Computed values

r2SCAN gives chalcopyrite CuAlTe₂ (-0.75% axial strain in the [001] direction) a computed energy band gap of 1.67 eV. Experiment gives unstrained CuAlTe2 (I-42d) a band gap of 2.06 eV.
MS1 predicts that tetragonal Sc₅RuAg₄ in P4/mmm has a volume of 19.2 A^3/atom.
r2SCAN gives rhombohedral Au₂InSn in R3m a volume of 23.1 A^3/atom.
r2SCAN+D3(BJ) predicts that monoclinic C₂H₁₀BN in P2₁/c (at a pressure of 1.5 GPa) has a volume of 7.2 A^3/atom.
revTPSS predicts that trigonal Mo₂VSe₂Te₄ in P3m1 (+2% biaxial strain parallel to (0001)) has a largest atomic spin magnetic moment of 1.224 μB.
r2SCAN+rVV10 gives tetragonal Os₄Ni₅ in I4/mmm a heat of formation of 0.20 eV/atom.
r2SCAN gives monoclinic Ag₂SnSbTe₄ in P2/m a lattice constant a of 7.403 Å, a b-axis lattice constant of 4.301 Å, a unit cell dimension c of 7.470 Å, a density of 7.164 g/cc, an average nearest-neighbor distance ⟨dNN⟩ of 3.012 Å and an angle between the a and c axes of the conventional cell of 109.6 deg.
r2SCAN+SOC gives cubic Ti₃Sn in Pm-3m (-1.2% biaxial strain parallel to (110)) (remark: doubtful) a mean magnitude of the group velocity on the Fermi surface of 1.886 10⁵ m/s.
r2SCAN+D3(BJ) gives As4Te2S in R-3m a Hill shear modulus of 23.99 GPa, an E_Hill of 58.91 GPa, an elastic constant C11 of 118.2 GPa, an elastic constant C12 of 29.84 GPa, an elastic constant C13 of 25.19 GPa and an elastic constant C33 of 25.24 GPa.
PBEsol predicts that CuZn5Ga4 in R-3m has a computed energy band gap of 0.00 eV.
r2SCAN predicts that trigonal AuPbBi in P3m1 (using the AuSnBi cell parameters) has a density of states within about 0.2 eV of the Fermi energy of 0.439 states/eV per atom and a mean magnitude of the group velocity on the Fermi surface of 11.54 10⁵ m/s.
PBEsol predicts that orthorhombic SnGe₁₀C₃ in Imm2 has a volume of 18.6 A^3/atom.
PBEsol predicts that tetragonal CoPt₄ in I4/mmm has a lattice constant a of 2.721 Å, a unit cell dimension c of 19.17 Å, a density of 19.64 g/cc, an average nearest-neighbor distance ⟨dNN⟩ of 2.648 Å, a shortest Co–neighbor distance in the first coordination shell of 2.599 Å and a distance from cobalt to the furthest atom in its first coordination sphere of 2.721 Å.
r2SCAN predicts that Ni5Sn in C2/m (spins alternating (010) planes) has a density of 9.612 g/cc and an average nearest-neighbor distance ⟨dNN⟩ of 2.460 Å.
SevenNet-l3i5 (machine-learned potential) gives La3Cu4Ge4 in I-43m a softest optical mode frequency at q = 0 (negative if unstable) of 61.05 cm-1.
PBEsol predicts that Zr5Ta in P-62m has a density of states within about 0.2 eV of the Fermi energy of 1.358 states/eV per atom.